Simulation summary

DFT (PBEsol) gives the band of the antisymmetric C-H stretch of CH3 bonded to Si (6 modes per cell) at the reacting site after the step SiMe3(NMe2) → SiMe3* + NMe2* on pristine InP(110) (1.5 nm² cell) (remark: the product may have lower forms) a mean harmonic wavenumber weighted by IR intensity of 3025 cm^-1.
HSE06 hybrid DFT gives vacancy-assisted diffusion of substitutional Sc on Ga sites in 3C-GaP (path: the lowest for long-range travel, charge -3) (remark: a rival form or path lies close; not checked against measurements) a ΔVm (> 0 if the migration barrier rises under compression) of -1.5 Å³, a minimum ∂Em/∂ε_biax over orientations, (001) plane, tensile strain positive of -43 meV/%, a biaxial strain sensitivity of the activation energy for migration, (001) plane, tension positive, signed maximum over orientations of 88 meV/%, a minimum strain derivative of the migration barrier over orientations, uniaxial stress along [110] (tensile strain positive) of -29 meV/% and a largest (most positive) strain coefficient of the migration energy among orientations, under uniaxial tension along [110] of 80 meV/%.
HISS gives interstitial O near the Si(001)/HfO2 interface (0.5 Å into the amorphous HfO2 from interface 1, the upper (001) face of Si against HfO2, bonded to 1 Hf + 2 Si at charge 0, bonded to 1 Hf + 1 Si at charge -2) (remark: one site in one model; one charge is only metastable; its rebonding leaves an atom further out short of a bond; the defect moves or rebonds away from this site; not converged with the cell's size; the same calculation in HSE06 missed its lab check) a 0/-1 CTL with respect to the VBM of Si of 4.42 eV.
r2SCAN meta-GGA predicts that Si-doped GaSb (F-43m, 6.25% of Sb sites substituted, 1.1×10²¹ cm⁻³) (periodic array of neutral dopants, at the undoped r2SCAN+rVV10 lattice, no spin-orbit coupling) (remark: not checked against measurements) has an EF depth below EV (undoped host in the RBA, same hole density p) of 0.388 eV and a density of states at the Fermi energy for a rigid-band model of the pristine host with equal hole density of 4.8e+21 per eV per cm³.
transition-state theory on RPBE with r2SCAN+rVV10's prefactor gives a single Ru adatom on Ru(0001) with a quarter monolayer of I (remark: not checked against measurements; functionals disagree on its spin; the added element's arrangement is assumed) a rate constant k_hop(25 °C) per path, easiest direction of 110000 s⁻¹, a rate constant k_hop(100 °C) per path, easiest direction of 3.2e+06 s⁻¹, a rate constant k_hop(250 °C) per path, easiest direction of 1.6e+08 s⁻¹ and a rate constant k_hop(400 °C) per path, easiest direction of 1.4e+09 s⁻¹.
rev-vdW-DF2 gives the band of the antisymmetric Mo-O stretch of O bonded to Hf and Mo (one mode per cell) at the reacting site after the step O-MoO2Cl* + H2O → O-MoO2(OH)* + HCl (earlier: MoO2Cl2 binds at O-H and loses Cl as HCl) on hydroxylated monoclinic HfO2(-111), with 2.3 terminal OH and 2.3 bridging OH per nm² (1.3 nm² cell) (remark: such values missed their lab check in r2SCAN+rVV10; the product may have lower forms) a ν̃_harm of 775 cm^-1.
binary-encounter-Bethe (BEB) theory on Hartree-Fock orbitals with an ωB97M-V threshold predicts that gaseous SiCl2(OtBu) (name: (tert-butoxo)dichlorosilicon) (remark: this method missed its lab check) has a total electron-impact ionization cross section at the peak of 20.0 Å².
HSE06 on r2SCAN geometries predicts that a Zn atom (bonded to 4 O; 3.95 Å from the defect) at an O vacancy holding two H (charge +2; as one H on metal and a hydroxyl; the missing O was bonded to 2 In and 2 Zn; nearest metals Zn at 2.2 Å, In at 2.2 Å, Zn at 2.3 Å, In at 2.6 Å and In at 2.9 Å) in a-InZnO (In:Zn = 2:1) (remark: such values missed their lab check; a learned potential made the glass; includes a lasting rearrangement of the glass) has a ⁶⁷Zn NMR quadrupolar coupling parameter C_Q of 19.5 MHz.
DFT (PBEsol) predicts that the band of the Si-H stretch of SiH bonded to three Si (one mode per cell) at the reacting site before the step O-H* + O-HfCl3* → (O)2HfCl2* + HCl (earlier: HfCl4 binds at O-H and loses Cl as HCl) on Si(100)-(2×1), with one OH and one H on each dimer, and every OH on the same side of the row (1.2 nm² cell) (remark: not checked against measurements) has a per-cell infrared absorption intensity for light polarized normal to the surface of 4.4 km/mol.
HSE06 hybrid DFT predicts that an O vacancy in amorphous In-Ga oxide (In:Ga = 1:2) (mean over samples) (remark: a learned potential made the glass; not checked against measurements; the RPA puts such levels lower in energy) has an Ec − E(+2/0), lowest-energy site for each charge state of -0.15 eV.
r2SCAN meta-GGA gives a Zn atom (bonded to 4 O; 3.98 Å from the defect) at interstitial H (charge -1; as a hydroxyl; nearest metals Ga at 2.4 Å, Zn at 2.5 Å, Ga at 2.7 Å, Zn at 2.8 Å and Ga at 2.9 Å) in a-GaZnO (Ga:Zn = 2:1) (remark: such values missed their lab check; a learned potential made the glass; metals trap two of the electrons; includes a lasting rearrangement of the glass; the sign means little, as η is near 1) a ⁶⁷Zn NMR quadrupolar coupling parameter C_Q of -15.1 MHz and a η (EFG) of 0.97.
optB88-vdW//rev-vdW-DF2 predicts that Ni(CH2CHCH2)Cp adsorbed on Al/Ni-terminated NiAl(110) precovered with 5.3 CH3 per nm² (0.94 nm² cell) (remark: the same calculation in rev-vdW-DF2 missed its lab check on clean surfaces) has a formation energy with respect to gas-phase allyl(cyclopentadienyl)nickel of -0.86 eV and a coverage-induced change in adsorption energy from the clean surface (positive if weaker) of -0.16 eV.